First-principles data

Compound & Symmetry & Functional & a-axis lattice constant [Å] & Unit-cell parameter b [Å] & c-axis length [Å] & Mass density [g/cm^3] & avg. NN distance r$_{NN}$ [Å] & Shortest Ag nearest-neighbour distance [Å] & experiment \\
\hline
orthorhombic silver(II) fluoride & No. 71 & r2SCAN+D3(BJ) & 3.412 & 4.443 & 5.438 & 5.877 & 2.119 & 2.119 & AgF2 (orthorhombic, Pbca): density 5.942 g/cm³ \\